Compound; Space group; System; Theory; Binding energy of a single interstitial He atom [eV]; Volume occupied by a single inserted He atom [Å3]; Change in the cell's net magnetic moment due to a single helium interstitial [μB]
Mn5Si3-type Zr5Si3; -; point defect He_i; r2SCAN; -2.05; 4.8; 0.00
Al5 C5 Y2; R3m, rhombohedral; point defect He_i; r2SCAN; -2.11; 3.7; 0.00